At the PET-OMat-S+D3(BJ) (machine-learned potential) level, Li2UBr6 [C2/m] shows a formation enthalpy of -1.7 eV atom⁻¹.
According to HSE06+D3, a 2D sheet of TlOCl [Pmmn] (2L) has an IP of 8.4 eV.
According to HSEsol, a sheet of C3N2H4I [C2/m] (2 layers) has a calculated bandgap of 3.7 eV.
At the BLYP level, Ti substituting for Ni in Ba3NiO4 [R-3c] (1 in 4) shows a M_tot per cell of 6 μB.
At the DFT-LDA level, Mg_{Ni} in γ′-Ni3Al [Pm-3m] (substituted fraction x = 1/24) (remark: doubtful: it includes the strain energy of another functional's geometry) shows a ΔE_sub of 0.5 eV.
According to rev-vdW-DF2, CaAu2GaAl (100) [P4/nmm] (8.6 Å thick layer) has a workfunction of 4.2 eV.
According to HSE06 hybrid DFT, RhPtNiGa (110) [F-43m] (8.4 Å thick layer) (remark: doubtful: the cells may be in different spin or electronic states, so their differences needn't come from the stated change) has a magnetization M of 0.5 μB per atom.
At the r2SCAN meta-GGA level, V_{O}^{×} in LiSr3TaO6 [R-3c] (periodic cell with 44 atoms) shows a mean outward displacement of first-shell atoms from the defect site of 0.004 Å and a largest displacement magnitude among host-lattice atoms of 0.178 Å.
According to HSE06 hybrid DFT, AgZnGa [P3m1] (remark: doubtful: it includes the strain energy of another functional's geometry) has a formation enthalpy of 0.0 eV atom⁻¹.
According to r2SCAN+rVV10, Hf6NO [P-31c] has a density of states within about 0.4 eV of the Fermi energy of 0.480 states/eV per atom.
According to HISS, Gd_{Sc} (8-fold site) in Sc5Si3 [P6_3/mcm] (substituted fraction x = 1/20) has a density of states within about 0.4 eV of the Fermi energy of 0.384 states/eV per atom, a DOS spin polarization near EF of 10.65 %, a M_tot per cell of 9.267 μB and a largest local magnetic moment (spin contribution) of 7.258 μB.
According to HSE06 hybrid DFT, Sb_{Si} (site 2 of 2) in Pd2Si [P31m] (substituted fraction x = 1/9) has a ΔE_sub of 0.5 eV.